rev-vdW-DF2 predicts that atomic Cl adsorbed on Ru/Si-terminated CsCl-type RuSi(110) precovered with 8.2 Cl per nm² (0.97 nm² surface supercell) (remark: the surface itself rearranges; the layer rearranges into a higher form than its reference, and a lower one may exist; the layer has a lower arrangement that the search missed; the search may have missed a lower arrangement of the layer) has a shortest bond from adsorbate Cl to surface Si of 2.20 Å and a shortest bond from adsorbate Cl to surface Ru of 2.62 Å.

LC-ωPBE-D3(BJ)/SMD//B3LYP-D4 with no outer waters predicts that the aqueous conversion of [Mn(C2H7O7P2)(H2O)4]⁺ (octahedral, sextet, ligand bound by 2 phosphoryl O, protonated at alcohol O and phosphoryl O ×3) to [Mn(C2H7O7P2)(H2O)5]⁺ (octahedral, sextet, ligand bound by 1 phosphoryl O, protonated at alcohol O and phosphoryl O ×3) (balanced by liquid water; ligand, in any protonation state: 1-hydroxyethane-1,1-diphosphonate) (remark: not checked against measurements) has a standard Gibbs energy change at 25 °C of 15.0 kJ/mol.

RPBE ΔSCF on r²SCAN+rVV10 geometries predicts that a C atom (bonded to H, O and C, and to 2 W of the surface) of intact adsorbed butanal on clean W(110) surface (surface concentration Γ = 0.88 nm⁻²) (remark: not checked against measurements) has a core-level C 1s binding-energy shift (relative to C bonded to H, O and C in gaseous butanal, after adding the adsorbate-free surface's work function) of -2.99 eV.

DD-PBE0 on HSE06 geometries gives the N(O)-S(O) complex in α-quartz silica (charge 0, spin 1/2, about C1 symmetry, nucleus: Si with 3 O at 1.61 to 1.62 Å and 1 N at 1.69 Å, 1.69 Å from the atom with the most spin) (remark: the isotropic part lacks core polarization) an isotropic ²⁹Si hyperfine coupling a of 40.4 MHz and an axial ²⁹Si hyperfine coupling b (A∥ = a + 2b) of -0.84 MHz.